* InGaZnO4 in the R3m structure with 11.1% Ce occupancy of the Zn positions (dopant density 1.4×10²¹ cm⁻³), crystalline, separate Ga and Zn layers, periodic dopants (q = 0), undoped r2SCAN cell, w/o SOC: LAK on r²SCAN geometries (remark: not checked against measurements) rms electron–defect scattering matrix element of the dopant multiplied by supercell volume Ω, for q = 0.73 Å⁻¹ at 1.51 eV from the conduction band edge 6 eV Å³
* reactant complex of the gas-phase reaction Ru(C2H5)Cp(CO)2 + C6H5OH → Ru(OC6H5)Cp(CO)2 + C2H6, singlet; second reactant: a molecular model of a phenolic hydroxyl; surface modeled: an oxidised carbon mask, or a resist: ωB97M-V//ωB97X-D3(BJ) (remark: not checked against measurements) H(298 K) − ΣH(free reactants, 298 K) -25.7 kJ/mol